DFT results

amorphous SiO2 surface with 1.4 free OH/nm², etch step (*O)2SiF2 + HF(g) + HF(g) → (*O)SiF3 + *OH + HF(g) (HF breaking the Si-O back bond, with a second HF as the proton's relay; once the site has reacted with 1 HF), at the Si that starts bonded to F at 1.58, F at 1.58, O at 1.59 and O at 1.61 Å, whose 1.59 Å bond breaks, 1.45 nm² cell by r2SCAN+rVV10 (remark: this method missed its lab check on barriers; one patch of a glass that a learned potential made; one site of one small amorphous model; other bonds change too; the surface is metastable, as it has a lower form) → intrinsic activation barrier (referenced to the adsorbed reactants) 1.17 eV, TS energy relative to isolated reactants 0.13 eV
clean Si0.5Ge0.5(001)-(2×1) with ain-plane = a_Si (ε = −2.0%), reaction AsH3(g) → AsH2* + H* (dissociative adsorption; AsH2 goes to the Si atom and H to the Ge atom) at the two atoms of one dimer (bare Si and bare Ge), 2.36 nm² cell by r2SCAN+rVV10 (remark: this method missed its lab check on barriers; one random arrangement of the alloy) → transition-state energy relative to the adsorbed state 0.68 eV, ETS relative to separated reactants -0.29 eV, reverse reaction barrier 1.70 eV
(10-10) face of AlN with no preadsorbed species, etch step CF3I(g) → CF2 (on 1 Al) + F (on 1 Al) + I (on 1 Al), where the CF2 is held only through its F, with no bond from its C to the surface (CF3I breaking its C-I bond), 0.93 nm² cell by RPBE//r2SCAN+rVV10 (remark: not checked against measurements) → intrinsic activation barrier (referenced to the adsorbed reactants) 1.20 eV, TS energy relative to isolated reactants 0.71 eV
otherwise clean InP(111)A-2×2, reaction AsH3(g) + CH3* → AsH2* + CH4(g) (exchange with a surface group; the molecule's H atom bonds to the surface group's C atom, and the rest of the molecule stays on the surface) at a surface In atom, a neighbouring P bears H, 1.80 nm² cell by r2SCAN+rVV10 (remark: not checked against measurements) → transition-state energy relative to the adsorbed state 0.80 eV, ETS relative to separated reactants 0.33 eV, activation energy of the reverse reaction starting from the adsorbed products 1.67 eV
zinc-blende ZnS(110) with 1 ML of H2S (one per surface Zn), one third dissociated to SH + H, reaction S-H* + WF6 → S-WF5* + HF (first ligand exchange), 1.22 nm² cell by r2SCAN+rVV10 (remark: this method missed its lab check on barriers; the reference surface relaxed to a lower form) → transition-state energy relative to the adsorbed state 0.91 eV, ETS relative to separated reactants 0.59 eV, activation energy of the reverse reaction starting from the adsorbed products 0.91 eV, effective energy barrier including the desorption step (largest climb from any state to any later state) 0.91 eV
β-Si3N4(0001) with surface Si-H and NH densities of 6.0 and 6.0 nm⁻², etch step (*N)2(*NH)SiH + HF(g) → (*N)2SiHF···*NH2 (HF adding across the Si-N back bond (to *NH)), 1.50 nm² cell by RPBE//r2SCAN+rVV10 (remark: r2SCAN+rVV10 missed its lab check on barriers) → intrinsic activation barrier (referenced to the adsorbed reactants) 1.16 eV, TS energy relative to isolated reactants 1.03 eV, activation energy of the reverse reaction 0.61 eV
2×1-reconstructed Si(100) surface with each dimer atom capped by a single hydrogen atom, reaction Si-H* + Zr(NEtMe)4 → Si-Zr(NEtMe)3* + HNEtMe (ligand exchange on a hydrogen-ended surface), 1.18 nm² cell by r2SCAN+rVV10 (remark: not checked against measurements; crowded by its periodic images; the saddle covers only part of the step) → transition-state energy above the adsorbed reactants 0.49 eV, TS energy relative to isolated reactants -0.34 eV, Ea,rev (from adsorbed products) 0.31 eV
(110) face of GaSb with no preadsorbed species, etch step *SbH2 + *SbH → *Sb + SbH3(g) (SbH3 forming from SbH2 and a neighbouring SbH; once the site has reacted with 3 HBr), 1.58 nm² cell by r2SCAN+rVV10 (remark: not checked against measurements; the initial surface may have a lower form; the path doesn't form the gaseous product) → kinetic barrier 1.47 eV